compound  system  functional  remark  relaxation energy in charge state +2, from the equilibrium geometry of charge state +1 [eV]  Huang–Rhys factor in charge state +2, starting from the geometry of charge state +1
baddeleyite-type HfO₂  substitutional lanthanum on the hafnium site (LaHf), N↑ − N↓ equivalent to 3 μB at q = +2 and 2 μB at q = +1  DD-r²SCAN  the same atoms are lower as another defect; from an extrapolated curve; such values missed their lab check  1.11  36